Compound; Case; Theory; Remark; Decadic logarithm of the uptake rate ratio r(W(110))/r(SiO2) at 250 °C; Decadic logarithm of the uptake rate ratio r(W(110))/r(SiO2) at 400 °C; Decadic logarithm of the uptake rate ratio r(W(110))/r(SiO2) at 550 °C
bare tungsten(110) versus amorphous SiO2, OH coverage 4.1 nm⁻²; "initial uptake of MoOCl4 after the inhibitor acetylacetone (enol) (100 Pa; a layer with a one-molecule gap in each cell wherever it stays), gas-phase precursor at a pressure of 10 Pa"; transition-state theory on r2SCAN+rVV10 (no better than guessing on published processes); "this method missed its lab check on sticking probabilities; first steps on ideal surfaces, not a film's selectivity; one patch of a glass that a learned potential made; the slab has a lower form; this approach missed its lab check on selectivity; uptake on W(110) may be too high"; 1.2; 1.8; 2.3